Calculated properties

HISS run on aluminum on the silicon site near the interface of SiO2 on polar-face Al0.25Ga0.75N, 1.7 Å inside a-SiO2, from interface 1, the metal face (0001) of Al0.25Ga0.75N against SiO2, at a 4-fold O-coordinated site (remark: one site in one model; shallow levels aren't counted) finished: stable charge state q at EF = EV (Al0.25Ga0.75N) = 1 e, q (EF at Al0.25Ga0.75N CBM) = -1 e
r²SCAN run on V_N–F complex near the Si3N4/polar Al0.25Ga0.75N interface, 3.9 Å into Al0.25Ga0.75N from its metal-face (0001) plane, which forms interface 1 with Si3N4 (remark: one site in one model; shallow levels aren't counted) finished: stable charge state q at EF = EV (Al0.25Ga0.75N) = 2 e, q (EF at Al0.25Ga0.75N CBM) = 0.00 e